DFT results

amorphous InGaZnO_x (In/Ga/Zn molar ratio 2/1/1), O vacancy (charge +1) by HSE06 on r²SCAN geometries (remark: not checked against measurements; a learned potential made the glass; such forms are almost never the stable ones; some sites may ionize in a larger cell) -> second-moment width √M2 of the whole EPR spectrum from In, Ga and H hyperfine couplings (mean value for 25 sites) 231.7 mT, square root of the second central moment of the full In, Ga and H EPR hyperfine pattern, minimum over 25 sites 61.9 mT, SD of the complete ESR hyperfine pattern from In, Ga and H (maximum of 25 sites) 443.8 mT, site-to-site variability (1σ) of the overall EPR envelope width, taken as a standard deviation, from In, Ga and H hyperfine structure (25 sites) 125.8 mT
amorphous In-Zn-O with In:Zn = 5:1, O vacancy with one H 2.5 Å away (charge 0; as H on metal; the missing O was bonded to 3 In and 1 Zn; the metals nearest to the vacant site are In at 2.0 Å, In at 2.4 Å, In at 2.5 Å, In at 2.5 Å and Zn at 3.7 Å) by HSE06 on r²SCAN geometries (remark: not checked against measurements; a learned potential made the glass; it may ionize in a larger cell; this form is never the stable one in HSE06) -> standard deviation σ of the entire In, Ga and H hyperfine pattern in ESR 370.0 mT, root-mean-square width of the entire electron spin resonance spectrum arising from indium, gallium and hydrogen hyperfine interactions (neglecting the nucleus that broadens it most) 16.8 mT, spin participation number divided by the number of atoms in the cell (N ≈ 170) 0.033
underdense amorphous InGaZnO4 of density 5.53 g/cm³, O vacancy holding one H (charge 0; with one electron trapped on metals) by LAK on r²SCAN geometries (remark: not checked against measurements; a learned potential made the glass; such forms are almost never the stable ones; most sites may ionize in a larger cell; some sites aren't minima in HSE06) -> second-moment width √M2 of the whole EPR spectrum from In, Ga and H hyperfine couplings (mean value for 26 sites) 428.8 mT, square root of the second central moment of the full In, Ga and H EPR hyperfine pattern, minimum over 26 sites 57.4 mT, SD of the complete ESR hyperfine pattern from In, Ga and H (maximum of 26 sites) 934.0 mT, site-to-site variability (1σ) of the overall EPR envelope width, taken as a standard deviation, from In, Ga and H hyperfine structure (26 sites) 231.3 mT
amorphous In-Ga-Zn oxide (In:Ga:Zn = 4:1:1), O vacancy (charge +1) by LAK on r²SCAN geometries (remark: not checked against measurements; a learned potential made the glass; such forms are almost never the stable ones; most sites may ionize in a larger cell; some sites aren't minima in HSE06) -> second-moment width √M2 of the whole EPR spectrum from In, Ga and H hyperfine couplings (mean value for 12 sites) 236.6 mT, square root of the second central moment of the full In, Ga and H EPR hyperfine pattern, minimum over 12 sites 48.8 mT, SD of the complete ESR hyperfine pattern from In, Ga and H (maximum of 12 sites) 662.3 mT, site-to-site variability (1σ) of the overall EPR envelope width, taken as a standard deviation, from In, Ga and H hyperfine structure (12 sites) 168.7 mT
amorphous In-Ga-O with In:Ga = 1:2, O vacancy holding one H (charge 0; with one electron trapped on metals) by r²SCAN (remark: not checked against measurements; a learned potential made the glass; such forms are almost never the stable ones; some sites may ionize in a larger cell; some sites have a separate and much higher structure than the next lower charge's) -> second-moment width √M2 of the whole EPR spectrum from In, Ga and H hyperfine couplings (mean value for 22 sites) 279.9 mT, square root of the second central moment of the full In, Ga and H EPR hyperfine pattern, minimum over 22 sites 72.3 mT, SD of the complete ESR hyperfine pattern from In, Ga and H (maximum of 22 sites) 898.6 mT, site-to-site variability (1σ) of the overall EPR envelope width, taken as a standard deviation, from In, Ga and H hyperfine structure (22 sites) 255.8 mT
amorphous In-Ga-O with In:Ga = 1:1, O vacancy (charge +1) by LAK on r²SCAN geometries (remark: not checked against measurements; a learned potential made the glass; such forms are almost never the stable ones; some sites may ionize in a larger cell; some sites aren't minima in HSE06) -> second-moment width √M2 of the whole EPR spectrum from In, Ga and H hyperfine couplings (mean value for 27 sites) 220.5 mT, square root of the second central moment of the full In, Ga and H EPR hyperfine pattern, minimum over 27 sites 48.1 mT, SD of the complete ESR hyperfine pattern from In, Ga and H (maximum of 27 sites) 806.5 mT, site-to-site variability (1σ) of the overall EPR envelope width, taken as a standard deviation, from In, Ga and H hyperfine structure (27 sites) 200.3 mT